compound	symmetry	case	method	formation energy [eV/atom]	experiment
Ti2AsF	I4/mmm, No. 139	-	r²SCAN+rVV10	-1.6	-
Cu3Co4O7	R3m, No. 160	-	hybrid DFT (HSE06)	-1.1	-
Sc2Mo3	I4/mmm	-	DFT (r2SCAN)	0.1	-
η-AuSn4	Ccce, No. 68	ISPIN = 1	DFT (r2SCAN)	0.0	AuSn4 (phase not stated): formation enthalpy -9.25 kcal/mol (298.15 K)